transition-state theory on rev-vdW-DF2//r2SCAN+rVV10 (no better than guessing on published processes) gives the initial uptake of MoCl5 after the inhibitor aniline (100 Pa; a layer with a one-molecule gap in each cell wherever it stays) on bare Mo(110) versus bare amorphous HfO2 (precursor at 10 Pa) (remark: this method missed its lab check on sticking probabilities; first steps on ideal surfaces, not a film's selectivity; one patch of a glass that a learned potential made; this approach missed its lab check on selectivity; uptake on Mo(110) may be too high; uptake on bare HfO2 may be too high) a log10 of the uptake rate on Mo(110) over that on bare HfO2 (250 °C) of 0.0, a log10 of the uptake rate on Mo(110) over that on bare HfO2 (400 °C) of 0.0 and a log10 of the uptake rate on Mo(110) over that on bare HfO2 (550 °C) of 0.0.